compound & space group & case & theory & result \\
\hline
Zr (zirconium) & P6_3/mmc & O diffusing interstitially, rate-limiting transition state for 3D diffusion, O adjacent to 3 Zr & r2SCAN meta-GGA & vibrational energy ħω of O in the fixed host (lower of two modes across the path) 61 meV; vibrational energy ħω of O in the fixed host (higher of two modes across the path) 67 meV \\
Au (gold) & Fm-3m & O_{i} defect, ground-state configuration, O adjacent to 4 Au & r2SCAN meta-GGA & vibrational energy ħω of O in the fixed host (lowest of three modes) 47 meV; vibrational energy ħω of O in the fixed host (middle of three modes) 47 meV; vibrational energy ħω of O in the fixed host (highest of three modes) 47 meV \\